| crystal | system | method | remark | result |
|---|---|---|---|---|
| amorphous In-Ga-Zn-O (In:Ga:Zn = 3:1:2) | O atom (bonded to 3 In; 3.59 Å from the defect) at interstitial H (charge -1; as a hydroxyl; nearest metals In at 2.3 Å, In at 2.4 Å, In at 2.4 Å, In at 2.8 Å and In at 2.9 Å) | DFT-r2SCAN | such values missed their lab check; a learned potential made the glass; it may ionize in a larger cell; metals trap two of the electrons, and in HSE06 such forms are almost never as stable as charge +1 | ¹⁷O C_Q 5.36 MHz; electric-field-gradient (EFG) asymmetry η 0.36 |
| amorphous In-Ga-Zn oxide (In:Ga:Zn = 1:3:2) | O atom (bonded to 2 Ga and 2 Zn; to 2 Ga and 1 Zn without the defect; 2.86 Å from the defect) at an O vacancy (charge 0; the missing O was bonded to 1 In, 1 Ga and 2 Zn; nearest metals Ga at 1.4 Å, Zn at 1.4 Å, In at 2.5 Å, Zn at 2.7 Å and Zn at 3.4 Å) | LAK on r2SCAN geometries | such values missed their lab check; a learned potential made the glass | ¹⁷O C_Q 3.99 MHz |
| InGaZnO4 (amorphous, low density, 5.24 g/cm³) | O atom (bonded to 2 In and 2 Zn at 1.98 to 2.19 Å), pristine structure from quench run 5 | DFT-r2SCAN | such values missed their lab check; a learned potential made the glass | ¹⁷O C_Q 2.38 MHz; electric-field-gradient (EFG) asymmetry η 0.17 |
| gallium zinc oxide (amorphous, 1 Ga per 5 Zn) | O atom (bonded to 1 Ga and 3 Zn; 2.93 Å from the defect) at an O vacancy (charge +2; the missing O was bonded to 1 Ga and 2 Zn; nearest metals Zn at 2.3 Å, Zn at 2.6 Å, Zn at 2.7 Å, Zn at 2.7 Å and Ga at 3.1 Å) | HSE06 on r2SCAN geometries | such values missed their lab check; a learned potential made the glass; includes a lasting rearrangement of the glass | ¹⁷O C_Q -3.04 MHz |